First-principles data

| Formula | Space group | Functional | Remark | ΔE relative to Pm-3m [meV atom⁻¹] |
|---|---|---|---|---|
| tin (Sn) | Pmmn, orthorhombic | WC | doubtful: it includes the strain energy of another functional's geometry | -38.53 |
| PbTiO3 | P4mm | PBE | doubtful: it relaxed to a cell whose proportions differ from the given one's by over 8% | -43.03 |
| SrSnO3 | Imma | r2SCAN+D3(BJ) | doubtful: it includes the strain energy of another functional's geometry | -32.07 |
| rhombohedral BTO | - | r2SCAN | doubtful: it includes the strain energy of another functional's geometry | -7.83 |